DFT results

transition-state theory on optB88-vdW//r²SCAN+rVV10 predicts that the reaction Hf(MeCp)2Me(OMe) → C14H19HfO* + H* (by C-H scission; Hf(MeCp)2Me(OMe) = methoxo(methyl)bis(methylcyclopentadienyl)hafnium) at a full inhibitor layer of (dimethylamino)trimethylsilane (bound by SiMe3(NMe2) → SiC5H14N* + ½ H2; 2.0 per nm²) on bare W(110) surface (supercell area 1.48 nm², p_gas = 10 Pa) (remark: not checked against measurements; assumes that the H is carried off; from a constrained structure, not a true saddle; the inhibitors move aside, over an unknown barrier; the top may be a constrained point on the way into the layer; with estimated vibrations) has a log10 of the net rate per site in s⁻¹, ignoring competing reactions (150 °C) of -7.1, a log10 of the net rate per site in s⁻¹, ignoring competing reactions (250 °C) of -6.5 and a log10 of the net rate per site in s⁻¹, ignoring competing reactions (350 °C) of -6.2.
ωB97M-V//ωB97X-D3(BJ) predicts that the gas-phase dissociation Hf(O)H2⁻ → Hf(O)H + H⁻ (remark: not checked against measurements) has a dissociation energy at 0 K of 3.66 eV.
HSE06-D3(BJ)//r²SCAN+rVV10 predicts that the etch step (*NH)2(*O)SiF + H(g) → (*NH)(*O)SiHF + *NH• (H• breaking the Si-N back bond, from the Si side; NH in place of two of the site's O neighbours) on hydroxylated α-cristobalite SiO2(101) with 4.9 single silanols per nm² (1.63 nm² surface cell) (remark: not checked against measurements; the product is barely a minimum) has a reaction energy (from the separated reactants to the product) of 1.28 eV.
LDA predicts that Pca2₁ Hf0.5Zr0.5O2 ((101) film, equibiaxial strain -1%, one SQS realization, cell contents Hf16Zr16O64) (remark: not checked against measurements) has a lattice constant a of 5.197 Å, a lattice constant b of 4.947 Å and a lattice constant c of 5.009 Å.
RPBE//r²SCAN+rVV10 predicts that the reaction Hf* + 4 F* + 2 H2(g) → Hf vacancy + HfH2F2(g) + 2 HF(g) at a top Hf atom (originally bonded to 6 F) on (100) HfF4 surface (1.52 nm² surface cell) (remark: r2SCAN+rVV10 missed its lab check on which materials etch) has an overall reaction energy per atom removed of 4.97 eV.
r2SCAN gives Ge on the P site in B3 AlP (remark: this charge state isn't settled) a Bader charge of the Ge atom (defect charge +1) of -1.58 e.
transition-state theory on RPBE//r²SCAN+rVV10 predicts that the reaction Co(C5H5)(CO)* → Co(C5H5)* + CO* (further dissociation; following CoCp(CO)2 → Co(C5H5)(CO)* + CO*; the grafted Co is bonded to three Mo of the surface) on bare Mo(110) surface (1.12 nm² surface cell) (remark: not checked against measurements; its electronic state is in doubt) has a log10 of the rate constant of crossing the barrier in s⁻¹ (100 °C) of 10.8, a log10 of the rate constant of crossing the barrier in s⁻¹ (200 °C) of 11.3, a log10 of the rate constant of crossing the barrier in s⁻¹ (300 °C) of 11.6 and a log10 of the rate constant of crossing the barrier in s⁻¹ (400 °C) of 11.9.
non-spin-polarized r²SCAN+rVV10//rev-vdW-DF2 gives the reaction MoCl* + H* → Mo* + HCl* on hexagonal MoSi2(10-11) (remark: the same calculation in rev-vdW-DF2 missed its lab check; these minima needn't be the lowest) a forward barrier from the local minimum just before the transition state of 2.292 eV and a reverse barrier from the local minimum just after the transition state of 0.012 eV.